tetragonal SrMg2Al2 [I4/mmm]; DFT-r2SCAN; resistivity at 300 K: 15.0 μΩ cm
TiP-type HfP; DFT-r2SCAN; resistivity at 300 K: 28.2 μΩ cm
tetragonal KCu6Se5 [P-4m2]; DFT-r2SCAN; resistivity at 300 K: 62.0 μΩ cm
tetragonal Pd5InGe [P4/mmm]; DFT-r2SCAN; resistivity at 300 K: 7.3 μΩ cm
rhombohedral RbKCu4Si2 [R-3m]; DFT-r2SCAN; resistivity at 300 K: 19.8 μΩ cm
tetragonal RaRu2P2 [I4/mmm]; DFT-PBEsol; resistivity at 300 K: 21.1 μΩ cm
rhombohedral Rb2InSn3O8 [R-3m]; DFT-r2SCAN; resistivity at 300 K: 49.9 μΩ cm
tetragonal NaCu2P2 [I4/mmm]; DFT-r2SCAN; resistivity at 300 K: 10.6 μΩ cm
tetragonal MgHf [P4/nmm]; DFT-r2SCAN; resistivity at 300 K: 16.3 μΩ cm
rhombohedral Ti2CN [R-3m]; DFT-PBEsol; resistivity at 300 K: 11.8 μΩ cm
tetragonal KGa3Ge [I4mm]; DFT-r2SCAN; resistivity at 300 K: 41.4 μΩ cm
tetragonal ScZrCd [I4mm]; DFT-r2SCAN; resistivity at 300 K: 35.5 μΩ cm